First-principles data

harmonic transition-state theory on r2SCAN+rVV10//rev-vdW-DF2 predicts that the C2H2* → 2 CH* step on the Al/Co-terminated CoAl(110) surface at a precoverage of 4.4 CO per nm² (0.91 nm² cell) (remark: the same calculation in rev-vdW-DF2 missed its lab check on clean surfaces' barriers; any barrier to entering the layer is left out; the slab's lower magnetic state isn't used) has a decadic logarithm of the reactive sticking coefficient at 300 °C in the absence of blocking by the layer of 0.0.
harmonic transition-state theory on rev-vdW-DF2 predicts that HCOOH* to HCO* + OH* conversion on an acac-precovered Ir(211) surface (1.6 acac per nm²) (1.82 nm² cell, acac: acetylacetonate) (remark: this method missed its lab check on clean surfaces' barriers; the layer has a lower arrangement that the search missed; counts from the reactant's rearranged layer; the top may be too high, as its layer is in a higher form than the reactant's; the search may have missed a lower arrangement of the layer; any barrier to entering the layer is left out) has a decadic logarithm of the reactive sticking coefficient at 300 °C in the absence of blocking by the layer of -1.9.